BaTiO in P4/nmm
functional: DFT (r2SCAN)
magnetic moment: 0.00 μ_B/atom

HfSnSe3 in Pnma
functional: DFT (r2SCAN)
magnetic moment: 0.00 μ_B/atom

MgGa2TiO6 in P2/c
functional: r²SCAN+rVV10
magnetic moment: 0.00 μ_B/atom

WBeB in Pnma
functional: DFT (r2SCAN)
magnetic moment: 0.00 μ_B/atom

ZrTaV2Se6 in P21
functional: r²SCAN+rVV10
magnetic moment: 0.00 μ_B/atom

BaLa3O3 in R3m
functional: DFT (r2SCAN)
magnetic moment: 0.18 μ_B/atom

CaZnUO5 in Pca21
functional: DFT (r2SCAN)
magnetic moment: 0.00 μ_B/atom

BaGa2MoS6 in P-1
functional: DFT (r2SCAN)
magnetic moment: 0.00 μ_B/atom

cesium ruthenate in Pnma
functional: DFT (r2SCAN)
magnetic moment: 0.00 μ_B/atom

Ga2TaTe5 in P21/c
functional: r²SCAN+rVV10
magnetic moment: 0.00 μ_B/atom

Ni2Pd3 in R-3m
functional: DFT-PBEsol
magnetic moment: 0.50 μ_B/atom

MoNi4P in P21/m
functional: DFT (r2SCAN)
remark: the magnetic order is undecided
magnetic moment: 0.22 μ_B/atom

TiVCl4 in P2/c
functional: r²SCAN+rVV10
remark: the magnetic order is undecided
magnetic moment: 0.17 μ_B/atom

Cu2HgRuSe4 in Pca21
functional: r²SCAN+rVV10
magnetic moment: 0.00 μ_B/atom

Mg3IrO5 in Pmn21
functional: DFT (r2SCAN)
magnetic moment: 0.00 μ_B/atom

nickel(II) telluride in R-3m
functional: r²SCAN+rVV10
magnetic moment: 0.00 μ_B/atom